amorphous In-Ga mixed oxide with a molar In-to-Ga ratio of 1:1, O atom (bonded to 2 In and 1 Ga; to 3 In and 1 Ga without the defect; 3.09 Å from the defect) at an O vacancy (charge +2; the missing O was bonded to 1 In and 2 Ga; nearest metals Ga at 1.8 Å, Ga at 2.3 Å, In at 2.5 Å, In at 3.1 Å and In at 3.4 Å) | DFT (r2SCAN) (remark: not checked against measurements; a learned potential made the glass; without the cell's charged background, about 0.2 eV higher per unit of positive charge; with the core hole its sign may differ) | initial-state O 1s core-level binding energy shift relative to the O average in the defect-free film 0.05 eV | initial-state O 1s core-level binding energy shift relative to the same atom in the defect-free structure -0.40 eV
amorphous In-Zn oxide (In:Zn = 2:1), O atom (bonded to 4 In; 2.90 Å from the defect) at an O vacancy holding two H (charge 0; as two H on metals; the missing O was bonded to 4 In; nearest metals In at 1.9 Å, In at 2.1 Å, In at 2.4 Å, In at 2.6 Å and In at 3.4 Å) | DFT (r2SCAN) (remark: not checked against measurements; a learned potential made the glass; with the core hole its sign may differ) | initial-state O 1s core-level binding energy shift relative to the O average in the defect-free film 0.83 eV | initial-state O 1s core-level binding energy shift relative to the same atom in the defect-free structure 0.00 eV